Calculations on the loss of one H atom from adsorbed CH3O to the Ir(100) surface, leaving HCHO* and H* with optB88-vdW//rev-vdW-DF2 (remark: not checked against measurements) yield a reaction energy (each species adsorbed separately) of -0.21 eV.